Computed values

Crystal	Space group	System	Functional	Remark	First-shell ⟨d⟩ at the P site [Å]
BaWP3	C2/m	-	r²SCAN	-	2.350
Al2P4N3As3	Amm2	using the Al2B4N3As3 cell parameters	r2SCAN+D3(BJ)	doubtful: a label or description may not fit the structure that was computed	1.896